Simulation summary

With DFT (r2SCAN), we obtain for O-site C with added H close to the a-Al₂O₃/a-InGa₃Zn₂O₈ interface (distance from interface 1 into the amorphous InGa₃Zn₂O₈: 5.9 Å) (remark: one site in one model; the passivant doesn't stay bonded at the defect; its depth differs with its charge; this method missed its lab check) a r(O-H) at charge +7 of 0.976 Å, a harmonic-approximation O-H stretch wavenumber ν̃ at q = +7 of 3579 cm-1, a fundamental O-H stretch frequency (anharmonic), charge state +7 of 3382 cm-1, a harmonic O–deuterium stretch wavenumber, q = +7 of 2605 cm-1 and a ν_anh(O-D), charge +7 of 2501 cm-1.